Computed values

Crystal & Symmetry & Theory & Volume per atom [Å³/atom] \\
\hline
Ba4AsBrCl4 & Cm & r²SCAN & 37.3 \\